Simulation summary

At the the study of adsorption in HSE06+D4 (starting from r2SCAN+rVV10's structures) level, the (100) surface of Mg3HgTe4 in P-43m shows a HSE06-D4 adsorption energy of CO of -0.41 eV. According to the study of adsorption in HSE06+D4 (starting from r2SCAN's structures), the (010) surface of MgRu2Si in Cmcm has a HSE06-D4 adsorption energy of CO of -2.49 eV. According to the study of adsorption in HSE06+D4 (starting from r2SCAN's structures), a (0 0 1) slab of α-BW in I4$_{1}$/amd has a HSE06-D4 adsorption energy of CO of -2.088 eV. According to the study of adsorption in HSE06+D4 (starting from r2SCAN's structures), the (011) surface of AgVOF4 in P21/c has a HSE06-D4 adsorption energy of CO of -0.76 eV. According to the study of adsorption in HSE06+D4 (starting from r2SCAN+rVV10's structures), a (1 0 0) slab of strontium tin oxide Sr$_{3}$Sn$_{2}$O$_{7}$ in Cmcm has a HSE06-D4 adsorption energy of CO of -0.85 eV. At the the study of adsorption in HSE06+D4 (starting from r2SCAN's structures) level, a (0 1 0) slab of Pd$_{3}$Sn$_{2}$ intermetallic in Ibam (slab: large) shows a HSE06-D4 adsorption energy of CO of -0.634 eV. According to the study of adsorption in HSE06+D4 (starting from r2SCAN+rVV10's structures), a (11$\bar{2}$0) slab of CdHg$_{4}$Se$_{4}$Te in R3m (slab: large) has a HSE06-D4 adsorption energy of CO of -0.31 eV. According to the study of adsorption in HSE06+D4 (starting from r2SCAN+rVV10's structures), the Ag2HgSnTe4(101) surface in I-4 (slab: large) has a HSE06-D4 adsorption energy of CO of -0.33 eV. According to the study of adsorption in HSE06+D4 (starting from r2SCAN+rVV10's structures), a (1 0 1) slab of orthorhombic polyethylene (CH$_{2}$) has a HSE06-D4 adsorption energy of CO of -0.09 eV. According to the study of adsorption in HSE06+D4 (starting from r2SCAN's structures), a (1 0 1) slab of marcasite-type P$_{2}$Ru has a HSE06-D4 adsorption energy of CO of -2.08 eV. According to the study of adsorption in HSE06+D4 (starting from r2SCAN+rVV10's structures), the (100) surface of Zr3PtC in Pnma (slab: large) has a HSE06-D4 adsorption energy of CO of -2.95 eV. According to the study of adsorption in HSE06+D4 (starting from r2SCAN+rVV10's structures), a (1 1 $\bar{1}$) slab of cesium phosphide Cs$_{3}$P$_{2}$ in C2/c has a HSE06-D4 adsorption energy of CO of -1.07 eV.